First-principles data

compound  symmetry  system  method  remark  result  measured
cubic zirconia  -  -  r2SCAN  -  theoretical band gap E_g 3.88 eV  band gap 5.8 eV (cubic fluorite, indirect)
(113) orthorhombic CsI₅ surface  Cmcm, No. 63  -  r2SCAN+rVV10  perhaps lowered by a distortion  specific surface energy 0.18 J m⁻²  -
tetragonal Ga₄SnSb₂Te  I4̄2m, No. 121  Mgᵢ defect  a hydrogen-like model (on r2SCAN+rVV10's band mass)  a hydrogen-like estimate  donor transition level below the conduction band minimum 0.00 eV; ionisation energy of the defect's deepest level with respect to the closer band edge 0.01 eV  -
LaMn6Ge6  Cmmm  -  r2SCAN  -  shear modulus 55 GPa; Young's modulus E 131 GPa  -
orthorhombic Zr₃O₃N₂  Cmcm, No. 63  V_N defect  the study of a defect (r2SCAN, against HSE06's band edges)  -  defect formation energy for a midgap Fermi level, minimized over the allowed atomic chemical potentials 1.76 eV  -
triclinic Ba₂TeO₅  P1̄, No. 2  NM calculation  r2SCANh  -  cell volume per atom 15.7 Å^3/atom  -
tetragonal FeO (iron(II) oxide)  I4̄m2, No. 119  -  r2SCAN+U  -  B_0 113 GPa  FeO (wustite, Fm-3m): bulk modulus 152.3 GPa
(010) triclinic Li₂V₂Si₅O₁₃ surface  P1̄, No. 2  -  r2SCAN  -  energy of adsorption of H₂O at a metal or metalloid ion site -1.48 eV; energy of adsorption of NH₃ at a metal or metalloid ion site -1.26 eV; E_ads(H₂O) − E_ads(NH₃) on a metal or metalloid ion -0.21 eV  -
Zr36In18N18F  P-6m2  no spin  r2SCAN  -  cell volume per atom 17.3 Å^3/atom  -
orthorhombic Ca₂ZrO₄  Pbam, No. 55  -  HSE06  -  theoretical minimum direct band gap 5.51 eV; theoretical E_g^SOC 5.51 eV; density ρ 4.22 g cm⁻³; energy relative to the most stable decomposition products -8 meV atom⁻¹  -
ErPt2Si  Pnma  (101) surface  r2SCAN  -  DFT-r2SCAN adsorption energy of atomic hydrogen -0.60 eV; E_ads of OOH (r2SCAN) 1.695 eV; ΔE(H*) − ΔE(OOH*) computed with r2SCAN -2.29 eV  -
TaGa  Cmcm  -  r2SCAN  -  shear modulus 79 GPa; Young's modulus E 207 GPa  -